First-principles data

We ran r²SCAN+rVV10 on KZn(CO3)F [P-6c2, hexagonal] and found that its calculated band gap is 4.8 eV.
As measured, BN (hexagonal (α-BN), P63/mmc) has a band gap of 6.0 eV (approximate). We ran HSE06 on boron nitride [Fmm2, orthorhombic] and found that its calculated band gap is 4.8 eV.